Computed values

According to HSEsol, tetragonal Mn-Ni-Pt compound MnNi3Pt (space group I4mm) (on the lattice of MnNi3Co) has a computed E_gap of 0.0 eV.